First-principles data

Task: estimate the r²SCAN result for monoclinic LaMg3Zn (P2_1/m, monoclinic).
Answer: field gradient Vzz (La) -5.91 ×10²¹ V/m², field gradient's asymmetry (La) 0.83, quadrupole coupling size (La) 29.4 MHz, highest NQR line (La) 5.84 MHz, field gradient Vzz (Zn) -2.09 ×10²¹ V/m² and field gradient's asymmetry (Zn) 0.83

Q: What does r²SCAN+rVV10 give for monoclinic AgTeSeCl (P2_1/c, monoclinic)?
A: The field gradient Vzz (Ag) is 2.71 ×10²¹ V/m², the field gradient's asymmetry (Ag) is 0.73, the field gradient Vzz (Te) is -87.5 ×10²¹ V/m², the field gradient's asymmetry (Te) is 0.40, the field gradient Vzz (Se) is -36.0 ×10²¹ V/m² and the field gradient's asymmetry (Se) is 0.70.

Q: What does r²SCAN give for cubic ordered GaSb0.125As0.875 (F-43m, cubic)?
A: The field gradient Vzz (Sb) is 0.00 ×10²¹ V/m².

Task: estimate the r²SCAN result for Au8In2Al (Immm).
Answer: field gradient Vzz (In) -10.9 ×10²¹ V/m², field gradient's asymmetry (In) 0.05, quadrupole coupling size (In) 203 MHz, highest NQR line (In) 33.9 MHz, field gradient Vzz (Al) 2.40 ×10²¹ V/m² and field gradient's asymmetry (Al) 0.84

Task: estimate the r²SCAN result for orthorhombic Ba8Ag2In3 (Cmmm, orthorhombic).
Answer: field gradient Vzz (Ag) -2.71 ×10²¹ V/m² and field gradient's asymmetry (Ag) 0.03

Task: estimate the r²SCAN+rVV10 result for tetragonal NH4K5Zn4Sn5S17 (I-4m2, tetragonal).
Answer: field gradient Vzz (Zn) 1.82 ×10²¹ V/m², field gradient's asymmetry (Zn) 0.22, quadrupole coupling size (Zn) 5.37 MHz, highest NQR line (Zn) 1.60 MHz, field gradient Vzz (N) 0.068 ×10²¹ V/m² and field gradient's asymmetry (N) 0.00

Q: What does r²SCAN give for rhombohedral K2Hf(IO3)6 (R-3, rhombohedral)?
A: The field gradient Vzz (K) is 1.43 ×10²¹ V/m², the field gradient's asymmetry (K) is 0.00, the quadrupole coupling size (K) is 2.08 MHz, the highest NQR line (K) is 1.04 MHz, the field gradient Vzz (Hf) is -2.97 ×10²¹ V/m² and the field gradient's asymmetry (Hf) is 0.00.

Task: estimate the r²SCAN result for tetragonal Pt6InSb (P4/mmm, tetragonal).
Answer: field gradient Vzz (In) 0.60 ×10²¹ V/m², field gradient's asymmetry (In) 0.00, quadrupole coupling size (In) 11.2 MHz, highest NQR line (In) 1.86 MHz, field gradient Vzz (Sb) 0.09 ×10²¹ V/m² and field gradient's asymmetry (Sb) 0.00

Q: What does r²SCAN give for orthorhombic Zr3RhSe (Cmcm, orthorhombic)?
A: The field gradient Vzz (Rh) is 12.0 ×10²¹ V/m², the field gradient's asymmetry (Rh) is 0.56, the field gradient Vzz (Se) is -1.73 ×10²¹ V/m² and the field gradient's asymmetry (Se) is 0.07.

Q: What does r²SCAN give for SrRhGa (Pnma)?
A: The field gradient Vzz (Sr) is -3.50 ×10²¹ V/m², the field gradient's asymmetry (Sr) is 0.57, the quadrupole coupling size (Sr) is 25.8 MHz, the highest NQR line (Sr) is 4.19 MHz, the field gradient Vzz (Rh) is 5.25 ×10²¹ V/m² and the field gradient's asymmetry (Rh) is 0.92.

Task: estimate the r²SCAN+rVV10 result for rhombohedral Li2PbSnI6 (R3, rhombohedral).
Answer: field gradient Vzz (Pb) 1.00 ×10²¹ V/m², field gradient's asymmetry (Pb) 0.00, field gradient Vzz (Sn) -0.176 ×10²¹ V/m² and field gradient's asymmetry (Sn) 0.00

Q: What does r²SCAN+rVV10 give for monoclinic CsTl2HgBr6 (Cm, monoclinic)?
A: The field gradient Vzz (Cs) is 3.24 ×10²¹ V/m², the field gradient's asymmetry (Cs) is 0.72, the quadrupole coupling size (Cs) is 0.269 MHz, the highest NQR line (Cs) is 0.054 MHz, the field gradient Vzz (Tl) is -19.6 ×10²¹ V/m² and the field gradient's asymmetry (Tl) is 0.41.

Task: estimate the r²SCAN result for trigonal La2RhZn6 (P-3m1, trigonal).
Answer: field gradient Vzz (Zn) -4.22 ×10²¹ V/m², field gradient's asymmetry (Zn) 0.11, quadrupole coupling size (Zn) 12.5 MHz and highest NQR line (Zn) 3.73 MHz

Task: estimate the r²SCAN result for Ti5CuZn4 (Pmma).
Answer: field gradient Vzz (Cu) 1.35 ×10²¹ V/m², field gradient's asymmetry (Cu) 0.31, quadrupole coupling size (Cu) 7.17 MHz and highest NQR line (Cu) 3.64 MHz

Q: What does r²SCAN give for monoclinic PdPt3Cu6 (P2_1/m, monoclinic)?
A: The field gradient Vzz (Pd) is 1.29 ×10²¹ V/m², the field gradient's asymmetry (Pd) is 0.13, the quadrupole coupling size (Pd) is 20.6 MHz and the highest NQR line (Pd) is 6.17 MHz.

Q: What does r²SCAN give for tetragonal Mg2Au2Sn (P4/mbm, tetragonal)?
A: The field gradient Vzz (Mg) is 1.61 ×10²¹ V/m², the field gradient's asymmetry (Mg) is 0.38, the quadrupole coupling size (Mg) is 7.75 MHz and the highest NQR line (Mg) is 2.26 MHz.